First-principles data

When an ordered monolayer of the thiol C11H22S (R-SH → RS* + ½ H2, R = undec-10-enyl) on unmodified nickel (111) (4.81 molecules per nm², 1 per cell) is calculated with BEEF-vdW on rev-vdW-DF2 geometries (remark: not checked against measurements; uncertain by about 0.2 μB), the spin moment of the ferromagnetic slab after coating minus that before is -0.4 μB per molecule.